Relaxed structures from a DFT study of interstitial Zn at the Ga core of the perfect 60° dislocation in GaAs (F-43m)

They can include metastable forms and reference structures, such as a clean host or a free molecule. Learned potentials proposed many of the starting structures, and made any amorphous part.

The defect in the dipole's cell (As288Ga288Zn, charge -2), relaxed in r2SCAN:
577
Lattice="18.9511 -19.7375 -0.8986 22.6495 19.7375 0.508 0 0 16.0337" pbc="T T T"
As 24.744 -0.446 -0.195
Ga 26.97 0.436 -0.19
As 22.994 -3.72 0.021
Ga 18.333 -2.882 0.003
Ga 25.296 -2.874 0.031
Ga 23.168 -6.179 0.145
As 16.097 -3.756 0.087
As 20.651 -16.859 0.204
Ga 23.028 -16.025 0.203
As 23.191 -13.558 0.234
As 25.607 -10.272 0.231
Ga 20.919 -9.458 0.222
As 20.862 -7 0.165
As 27.96 -6.912 0.209
Ga 16.263 -6.197 0.223
As 30.348 -3.41 0.179
Ga 16.117 -16.044 0.255
As 16.272 -13.589 0.32
Ga 25.554 -12.762 0.251
Ga 18.573 -12.746 0.261
As 18.616 -10.291 0.265
Ga 27.955 -9.427 0.271
Ga 30.305 -5.958 0.267
Ga 14.063 -9.484 0.384
As 14.009 -7.061 0.388
Ga 11.645 -3.022 0.413
Ga 32.959 -2.739 0.44
As 11.141 -0.647 0.384
As 11.781 -10.289 0.51
Ga 9.472 -6.372 0.619
As 40.45 -0.438 0.648
As 33.623 -0.338 0.604
Ga 35.979 0.412 0.632
As 7.16 -7.052 0.724
As 9.471 -3.989 0.741
As 36.468 2.852 0.824
Ga 5.172 -2.855 0.871
Ga 1.211 0.44 1.04
Ga 32.104 3.961 1.019
Ga 34.433 7.041 0.957
As 5.719 -0.439 1.067
Ga 8.141 0.332 1.065
As 8.827 2.745 1.137
As 32.125 6.356 1.057
Ga 29.81 10.276 1.166
Ga 30.271 0.875 1.301
As 29.831 3.252 1.278
Ga 11.361 3.456 1.268
As 11.317 6.005 1.253
Ga 13.655 6.929 1.334
Ga 27.552 7.087 1.275
As 13.66 9.446 1.279
As 27.513 9.507 1.275
Ga 16.007 10.274 1.35
As 16.067 12.756 1.342
Ga 25.329 13.593 1.342
Ga 25.455 3.733 1.439
As 18.407 6.149 1.417
As 25.308 6.184 1.377
Ga 20.714 6.979 1.417
As 20.67 9.441 1.38
Ga 22.974 10.279 1.359
As 23.028 12.737 1.377
Ga 18.424 13.561 1.39
As 18.63 16.025 1.436
As 25.506 16.045 1.413
As 14.447 -0.543 1.549
As 16.254 2.835 1.473
As 23.21 2.86 1.537
Ga 18.559 3.684 1.508
Ga 20.999 16.862 1.454
Ga 16.676 0.386 1.677
As 21.341 -0.444 1.777
As 28.246 -0.314 1.831
Ga 23.595 0.416 1.778
As 19.51 -3.721 2.031
Ga 21.786 -2.885 1.996
As 26.6 -3.646 2.067
Ga 14.931 -2.93 2.073
Ga 28.939 -2.71 2.094
As 17.202 -16.886 2.247
Ga 19.534 -16.025 2.215
Ga 22.036 -12.734 2.238
As 22.09 -10.27 2.228
Ga 24.421 -9.45 2.225
As 17.413 -7.02 2.228
As 24.385 -6.976 2.163
Ga 19.69 -6.176 2.161
Ga 26.713 -6.122 2.185
As 19.707 -13.566 2.258
Ga 15.165 -12.744 2.338
As 29.12 -10.311 2.295
Ga 17.474 -9.467 2.274
As 31.477 -6.877 2.303
As 15.191 -10.305 2.371
Ga 12.867 -6.268 2.41
Ga 33.861 -6.116 2.438
As 12.749 -3.855 2.398
Ga 10.633 -9.524 2.538
As 34.023 -3.637 2.487
Ga 36.457 -2.866 2.548
Ga 32.39 0.686 2.52
As 10.611 -7.124 2.596
As 36.998 -0.437 2.656
Ga 39.367 0.414 2.662
Ga 6.073 -6.207 2.753
Ga 8.463 -3.094 2.788
Ga 35.42 3.76 2.837
As 6.162 -3.775 2.85
As 35.526 6.191 2.933
As 2.29 -0.415 3.035
As 33.142 3.017 2.956
As 9.055 -0.727 3.091
Ga 4.662 0.437 3.07
As 5.211 2.866 3.103
Ga 7.657 3.624 3.136
Ga 30.984 7.108 3.092
As 30.961 9.514 3.148
As 7.762 6.115 3.161
Ga 10.142 6.899 3.235
As 12.671 2.707 3.313
Ga 28.728 3.958 3.286
As 28.689 6.36 3.285
Ga 12.491 10.334 3.258
Ga 26.389 10.314 3.295
As 26.423 12.749 3.331
Ga 13.15 0.236 3.431
Ga 14.992 3.637 3.434
As 14.881 6.122 3.362
As 21.882 6.158 3.431
Ga 17.212 6.963 3.407
Ga 24.163 7.003 3.383
As 17.184 9.438 3.362
As 24.111 9.455 3.358
Ga 19.512 10.261 3.384
As 19.576 12.726 3.39
Ga 21.904 13.562 3.391
As 22.107 16.02 3.447
Ga 24.439 16.889 3.434
As 19.767 2.856 3.541
As 26.58 2.925 3.474
Ga 22.045 3.701 3.523
As 17.891 -0.448 3.735
Ga 20.15 0.408 3.739
As 24.821 -0.419 3.816
Ga 27.053 0.507 3.763
As 23.014 -3.705 4.027
Ga 18.331 -2.882 4.013
Ga 25.323 -2.857 4.029
As 16.095 -3.757 4.096
As 20.651 -16.858 4.209
Ga 23.028 -16.024 4.209
As 23.191 -13.557 4.241
As 25.608 -10.271 4.239
Ga 20.923 -9.453 4.229
As 20.871 -6.993 4.172
As 27.958 -6.912 4.213
Ga 16.261 -6.199 4.231
Ga 23.179 -6.168 4.151
As 30.329 -3.42 4.18
Ga 16.105 -16.046 4.26
As 16.268 -13.588 4.327
Ga 25.555 -12.761 4.259
Ga 18.571 -12.746 4.268
As 18.618 -10.289 4.272
Ga 27.955 -9.427 4.279
Ga 30.303 -5.969 4.275
Ga 14.061 -9.488 4.391
As 14.007 -7.064 4.397
Ga 11.646 -3.021 4.423
As 11.143 -0.646 4.393
As 11.779 -10.298 4.517
Ga 32.871 -2.712 4.463
Ga 9.472 -6.37 4.628
As 40.459 -0.442 4.647
As 33.421 -0.274 4.56
Ga 35.86 0.437 4.631
As 7.16 -7.048 4.734
As 9.471 -3.987 4.751
As 36.443 2.86 4.823
Ga 5.175 -2.857 4.881
Ga 1.218 0.441 5.043
Ga 32.136 3.943 4.991
Ga 34.434 7.03 4.96
As 5.721 -0.44 5.076
Ga 8.143 0.331 5.073
As 8.827 2.745 5.145
As 32.125 6.34 5.065
As 29.888 3.14 5.236
Ga 29.811 10.281 5.176
Ga 11.361 3.455 5.277
As 11.317 6.006 5.261
Ga 13.654 6.929 5.34
Ga 27.547 7.107 5.3
As 13.658 9.449 5.285
As 27.512 9.521 5.295
As 16.069 12.753 5.346
As 18.409 6.147 5.428
As 25.308 6.192 5.392
Ga 20.716 6.978 5.43
As 20.672 9.44 5.391
Ga 16.006 10.27 5.354
Ga 22.977 10.278 5.37
As 23.031 12.735 5.388
Ga 18.429 13.554 5.395
Ga 25.333 13.588 5.354
As 18.634 16.016 5.444
As 25.51 16.041 5.424
As 16.256 2.834 5.484
Ga 18.561 3.683 5.52
Ga 25.445 3.743 5.467
Ga 21.005 16.858 5.46
As 14.445 -0.544 5.56
As 23.208 2.861 5.551
Ga 16.674 0.385 5.691
As 21.363 -0.44 5.782
As 28.272 -0.358 5.818
Ga 23.623 0.419 5.777
As 19.517 -3.717 6.037
Ga 21.794 -2.881 6.002
As 26.608 -3.649 6.077
Ga 14.93 -2.931 6.082
Ga 28.965 -2.766 6.137
Ga 30.267 0.905 6.062
As 17.199 -16.884 6.248
Ga 19.533 -16.024 6.218
Ga 22.037 -12.733 6.245
As 22.091 -10.267 6.235
Ga 24.422 -9.448 6.233
As 17.416 -7.016 6.235
As 24.388 -6.973 6.171
Ga 19.694 -6.172 6.168
Ga 26.718 -6.127 6.196
As 19.707 -13.564 6.264
Ga 15.172 -12.737 6.347
As 29.119 -10.311 6.303
Ga 17.477 -9.463 6.282
As 31.476 -6.878 6.312
As 15.194 -10.3 6.38
Ga 12.867 -6.27 6.419
Ga 33.86 -6.119 6.439
As 12.749 -3.856 6.407
Ga 10.634 -9.527 6.544
As 34.022 -3.637 6.456
Ga 36.458 -2.865 6.549
As 10.611 -7.127 6.604
As 36.984 -0.431 6.612
Ga 39.363 0.417 6.641
Ga 32.59 0.709 6.691
Ga 6.074 -6.21 6.765
Ga 8.463 -3.095 6.798
As 6.161 -3.777 6.861
Ga 35.45 3.777 6.855
As 35.532 6.203 6.945
As 2.292 -0.414 7.04
As 33.162 3.073 6.978
As 9.053 -0.728 7.101
Ga 4.663 0.438 7.077
As 5.211 2.866 7.109
Ga 7.657 3.624 7.143
Ga 30.992 7.107 7.096
As 7.762 6.116 7.169
Ga 10.141 6.899 7.243
As 30.961 9.512 7.155
As 12.669 2.706 7.321
Ga 28.775 3.912 7.272
As 28.709 6.321 7.276
Ga 12.49 10.332 7.267
Ga 26.391 10.31 7.318
As 26.424 12.746 7.348
Ga 13.145 0.235 7.44
Ga 14.99 3.638 7.441
As 14.879 6.123 7.369
As 21.884 6.156 7.444
Ga 17.209 6.962 7.414
Ga 24.164 7.004 7.399
As 17.183 9.436 7.368
As 24.112 9.455 7.372
Ga 19.51 10.261 7.392
As 19.575 12.726 7.399
Ga 21.903 13.562 7.399
Ga 24.439 16.892 7.44
As 26.607 2.913 7.475
Ga 22.048 3.699 7.539
As 22.108 16.02 7.455
As 19.77 2.856 7.554
As 17.902 -0.445 7.742
Ga 20.166 0.408 7.746
As 24.841 -0.427 7.821
Ga 27.075 0.497 7.791
As 23.015 -3.705 8.033
Ga 18.335 -2.88 8.02
Ga 25.326 -2.868 8.042
As 16.098 -3.755 8.104
As 20.65 -16.857 8.214
Ga 23.027 -16.024 8.216
As 23.19 -13.557 8.248
As 25.607 -10.272 8.247
Ga 20.924 -9.451 8.237
As 20.871 -6.991 8.18
As 27.96 -6.915 8.225
Ga 16.264 -6.196 8.239
Ga 23.179 -6.168 8.159
As 30.343 -3.43 8.215
Ga 16.124 -16.039 8.271
As 16.274 -13.583 8.336
Ga 25.554 -12.762 8.267
Ga 18.576 -12.742 8.277
As 18.62 -10.286 8.281
Ga 27.955 -9.43 8.289
Ga 30.308 -5.981 8.296
Ga 14.063 -9.485 8.399
As 14.009 -7.062 8.405
Ga 11.644 -3.024 8.432
As 11.14 -0.649 8.403
As 11.78 -10.293 8.526
Ga 32.922 -2.785 8.483
Ga 9.471 -6.376 8.637
As 33.607 -0.362 8.6
As 40.45 -0.437 8.638
As 7.16 -7.057 8.744
Ga 35.989 0.431 8.652
As 9.471 -3.992 8.76
As 36.467 2.869 8.837
Ga 5.173 -2.855 8.889
Ga 1.212 0.442 9.042
Ga 32.121 3.966 9.018
Ga 34.436 7.036 8.973
As 5.72 -0.439 9.084
Ga 8.141 0.332 9.082
As 32.123 6.358 9.08
As 8.826 2.745 9.153
Ga 29.812 10.269 9.188
As 29.889 3.124 9.279
Ga 11.36 3.455 9.284
As 11.316 6.005 9.269
Ga 13.653 6.93 9.348
Ga 27.571 7.053 9.313
As 13.656 9.448 9.294
As 27.522 9.482 9.301
As 16.066 12.75 9.348
As 18.405 6.149 9.436
As 25.316 6.179 9.4
Ga 20.711 6.98 9.437
As 20.668 9.441 9.4
Ga 16.005 10.27 9.358
Ga 22.972 10.279 9.38
As 23.027 12.737 9.397
Ga 18.422 13.56 9.4
Ga 25.327 13.598 9.361
As 18.63 16.024 9.45
As 25.506 16.048 9.432
As 16.252 2.834 9.491
Ga 18.557 3.684 9.527
Ga 25.473 3.731 9.483
Ga 21 16.862 9.464
As 14.444 -0.545 9.565
As 23.228 2.857 9.558
Ga 16.672 0.385 9.694
As 21.38 -0.438 9.789
As 28.323 -0.352 9.837
Ga 23.648 0.416 9.792
As 19.519 -3.715 10.044
Ga 21.796 -2.881 10.01
Ga 30.394 0.844 9.99
As 26.598 -3.655 10.084
Ga 14.93 -2.932 10.09
Ga 19.541 -16.022 10.228
As 22.09 -10.268 10.244
Ga 24.42 -9.451 10.241
As 17.418 -7.013 10.243
As 24.385 -6.977 10.178
Ga 19.696 -6.17 10.176
Ga 26.714 -6.134 10.207
Ga 28.95 -2.776 10.168
As 17.212 -16.881 10.26
As 19.711 -13.563 10.273
Ga 22.038 -12.733 10.254
As 29.118 -10.316 10.313
Ga 17.48 -9.459 10.29
As 31.476 -6.883 10.331
Ga 15.18 -12.728 10.357
As 15.197 -10.294 10.389
Ga 12.866 -6.272 10.428
Ga 33.863 -6.108 10.439
As 12.749 -3.858 10.415
As 34.013 -3.651 10.497
Ga 10.632 -9.532 10.557
As 10.61 -7.131 10.614
Ga 36.428 -2.881 10.554
As 37.04 -0.448 10.647
Ga 32.775 0.753 10.616
Ga 39.395 0.416 10.658
Ga 6.072 -6.209 10.77
Ga 8.462 -3.095 10.806
As 6.16 -3.776 10.868
Ga 35.47 3.797 10.866
As 2.284 -0.412 11.045
As 33.178 3.118 10.992
As 35.541 6.218 10.956
As 9.053 -0.727 11.109
Ga 4.657 0.438 11.083
As 5.208 2.866 11.117
Ga 30.985 7.097 11.122
Ga 7.655 3.623 11.151
As 7.76 6.113 11.178
As 30.96 9.503 11.169
As 12.669 2.707 11.329
As 28.718 6.274 11.305
Ga 10.14 6.897 11.252
Ga 12.488 10.334 11.277
Ga 26.388 10.314 11.306
As 26.421 12.75 11.346
Ga 13.147 0.236 11.448
Ga 14.989 3.639 11.45
Ga 28.812 3.845 11.371
As 14.878 6.125 11.378
As 21.881 6.156 11.447
Ga 17.207 6.968 11.423
Ga 24.163 6.998 11.405
As 17.178 9.443 11.378
As 24.111 9.452 11.376
Ga 19.506 10.265 11.4
As 19.569 12.73 11.405
Ga 21.897 13.565 11.406
Ga 24.433 16.894 11.449
As 26.615 2.9 11.501
Ga 22.048 3.698 11.54
As 22.101 16.024 11.462
As 19.769 2.855 11.555
As 17.895 -0.448 11.743
Ga 20.156 0.407 11.742
As 24.87 -0.426 11.837
Ga 27.122 0.488 11.829
As 23.012 -3.706 12.043
Ga 18.332 -2.883 12.026
As 16.096 -3.759 12.111
Ga 25.322 -2.871 12.052
As 20.651 -16.859 12.226
Ga 23.026 -16.027 12.226
Ga 20.926 -9.451 12.246
As 20.871 -6.991 12.188
As 27.941 -6.94 12.235
Ga 16.26 -6.2 12.248
Ga 23.179 -6.17 12.168
As 30.305 -3.446 12.218
Ga 16.144 -16.023 12.282
As 16.283 -13.572 12.346
As 23.187 -13.562 12.258
Ga 25.549 -12.769 12.276
Ga 18.583 -12.736 12.286
As 18.623 -10.282 12.289
As 25.598 -10.284 12.256
Ga 27.942 -9.444 12.297
Ga 30.277 -5.989 12.309
Ga 14.056 -9.494 12.41
As 14.005 -7.069 12.414
Ga 11.645 -3.022 12.439
As 11.14 -0.647 12.41
As 11.773 -10.31 12.536
Zn 32.868 -2.788 12.468
Ga 30.926 -0.412 12.537
Ga 9.472 -6.372 12.645
As 33.724 -0.384 12.556
As 7.16 -7.051 12.75
As 40.464 -0.442 12.658
Ga 36.055 0.488 12.665
As 9.471 -3.989 12.767
Ga 5.171 -2.855 12.897
As 36.488 2.906 12.853
Ga 34.42 7.015 12.988
As 5.714 -0.438 13.092
Ga 8.138 0.332 13.09
Ga 1.218 0.441 13.057
Ga 32.076 3.904 13.062
As 32.11 6.31 13.095
As 8.824 2.745 13.162
Ga 29.809 10.278 13.193
Ga 11.359 3.456 13.293
As 11.316 6.006 13.279
Ga 27.55 7.094 13.29
As 13.656 9.451 13.304
As 27.511 9.512 13.294
As 29.908 2.92 13.351
As 18.405 6.151 13.442
As 25.312 6.175 13.403
Ga 13.652 6.933 13.358
Ga 20.713 6.98 13.444
As 20.668 9.443 13.406
Ga 16.003 10.281 13.372
Ga 22.972 10.281 13.384
As 23.025 12.739 13.403
As 16.06 12.762 13.363
Ga 18.418 13.559 13.41
Ga 25.327 13.593 13.366
As 25.504 16.045 13.439
As 16.254 2.835 13.497
Ga 18.559 3.685 13.532
Ga 25.462 3.72 13.5
As 18.621 16.021 13.457
Ga 20.993 16.861 13.474
As 14.446 -0.544 13.574
As 23.213 2.857 13.561
Ga 16.675 0.386 13.701
As 21.354 -0.444 13.782
Ga 23.614 0.413 13.776
As 28.276 -0.356 13.937
Ga 21.789 -2.885 14.017
As 19.512 -3.72 14.053
As 26.57 -3.672 14.106
Ga 14.931 -2.931 14.098
Ga 19.54 -16.025 14.24
As 24.376 -6.986 14.19
Ga 19.692 -6.175 14.185
Ga 26.703 -6.145 14.215
Ga 28.906 -2.782 14.15
As 17.212 -16.885 14.272
As 19.709 -13.566 14.284
Ga 22.036 -12.737 14.264
As 22.086 -10.273 14.254
As 29.119 -10.313 14.321
Ga 17.476 -9.465 14.299
Ga 24.416 -9.458 14.251
As 17.414 -7.018 14.252
As 31.482 -6.88 14.336
Ga 15.172 -12.739 14.366
As 15.193 -10.302 14.398
Ga 12.867 -6.27 14.435
As 12.749 -3.856 14.422
Ga 33.867 -6.093 14.468
As 34.022 -3.632 14.47
Ga 10.632 -9.527 14.562
As 10.611 -7.127 14.621
Ga 36.434 -2.881 14.569
Ga 32.763 0.639 14.579
As 37.046 -0.452 14.66
Ga 39.395 0.411 14.672
Ga 6.072 -6.208 14.778
Ga 8.462 -3.094 14.813
Ga 30.29 0.779 14.821
As 6.16 -3.775 14.876
Ga 35.442 3.773 14.889
As 33.16 3.039 15.009
As 35.532 6.2 14.968
As 9.053 -0.727 15.116
As 2.283 -0.412 15.061
Ga 4.656 0.437 15.096
As 5.208 2.865 15.128
Ga 30.975 7.105 15.116
Ga 7.655 3.623 15.161
As 7.761 6.114 15.187
As 30.96 9.511 15.172
As 12.67 2.707 15.337
Ga 28.778 3.936 15.268
As 28.686 6.341 15.276
Ga 10.14 6.899 15.262
Ga 12.491 10.337 15.29
Ga 26.388 10.312 15.317
As 14.879 6.125 15.386
Ga 17.209 6.968 15.431
Ga 24.164 7.002 15.405
As 17.179 9.443 15.386
As 24.11 9.454 15.381
Ga 19.508 10.266 15.409
As 19.57 12.731 15.415
As 26.422 12.748 15.355
Ga 21.897 13.565 15.416
Ga 13.148 0.237 15.456
As 26.614 2.889 15.499
Ga 14.991 3.639 15.457
Ga 22.043 3.697 15.547
As 21.883 6.156 15.454
As 22.099 16.024 15.472
Ga 24.432 16.893 15.458
As 19.766 2.855 15.564
As 17.898 -0.447 15.754
Ga 20.16 0.408 15.752
